First-principles data

r²SCAN gives Pd2AcB (Cmcm) a mass density of 9.01 g/cm³, an E_compound − E_competing phases of 274 meV/atom, an E_coh of 4.95 eV per atom and a Fermi-level density of states of 0.53 per eV per atom. r²SCAN gives PrFeSi2 (P21/m) a mass density of 5.87 g/cm³, an E_compound − E_competing phases of -7 meV/atom and a Fermi-level density of states of 0.37 per eV per atom. r²SCAN predicts that TiScN2 (R-3m) has a mass density of 4.87 g/cm³, an E_compound − E_competing phases of -1 meV/atom and an E_coh of 6.64 eV per atom. r2SCAN+rVV10 gives Rb2GeS3 (C2/m) a mass density of 2.90 g/cm³, an E_compound − E_competing phases of 66 meV/atom and an E_coh of 3.55 eV per atom. BEEF-vdW gives K2RbCsF4 (P4/mmm) a mass density of 3.16 g/cm³. rev-vdW-DF2 predicts that SrCd2Br6 (R-3) has a mass density of 4.65 g/cm³ and an E_compound − E_competing phases of 31 meV/atom. GGA-PBE gives Be2Pt2Ir3Ni2 (I4/mmm) a mass density of 16.36 g/cm³, an E_compound − E_competing phases of 91 meV/atom, an E_coh of 5.81 eV per atom and a Fermi-level density of states of 0.84 per eV per atom. GGA-PBE gives BaRhGe3 (I4mm) a mass density of 7.03 g/cm³, an E_compound − E_competing phases of -29 meV/atom, an E_coh of 4.34 eV per atom and a Fermi-level density of states of 0.38 per eV per atom. r²SCAN gives AlYCaBaPo5 (Cmc21) a mass density of 6.77 g/cm³, an E_compound − E_competing phases of 37 meV/atom and an E_coh of 3.77 eV per atom. GGA-PBE gives NiNdSb (P63/mmc) a mass density of 7.84 g/cm³, an E_compound − E_competing phases of 19 meV/atom and a Fermi-level density of states of 0.50 per eV per atom. GGA-PBEsol gives TiRe2Os3C2 (P-6m2) a mass density of 17.53 g/cm³ and a Fermi-level density of states of 0.57 per eV per atom. r²SCAN predicts that PbTl2Pd9 (I4mm) has a mass density of 13.09 g/cm³, an E_compound − E_competing phases of 11 meV/atom, an E_coh of 3.92 eV per atom and a Fermi-level density of states of 0.21 per eV per atom.